Computed values

tetragonal NaAcOSe in P4/nmm, tetragonal by HSE06 → computed direct gap Eg^dir 3.45 eV, computed band gap with SOC 3.27 eV, computed direct band gap with SOC 3.27 eV
Rb2CuCl3F in Amm2 by HSE06 → computed direct gap Eg^dir 3.36 eV
CdRuCl6 in C2/m by HSE06 → computed direct gap Eg^dir 2.05 eV
monoclinic Cs6H3Br2Cl in C2/m, monoclinic by HSE06 → computed direct gap Eg^dir 4.16 eV, computed band gap with SOC 4.09 eV
K6HBr3Cl2 in C2/m by HSE06 → computed direct gap Eg^dir 5.18 eV, computed band gap with SOC 5.03 eV
triclinic K4GeO4 in P-1, triclinic by GW (G₀W₀@r²SCAN) → computed direct gap Eg^dir 5.73 eV, spectral weight of the quasiparticle peak at the VBM 0.77, quasiparticle weight at the conduction band minimum 0.87, computed band gap with SOC 5.67 eV, computed direct band gap with SOC 5.73 eV
monoclinic CsTiP2O7 in P21/c, monoclinic by r²SCAN+U → computed direct gap Eg^dir 1.91 eV
Y2Be2GeO7 in P-421m by GW (G₀W₀@r²SCAN) → computed direct gap Eg^dir 7.38 eV, spectral weight of the quasiparticle peak at the VBM 0.79, quasiparticle weight at the conduction band minimum 0.85, computed band gap with SOC 7.36 eV, computed direct band gap with SOC 7.36 eV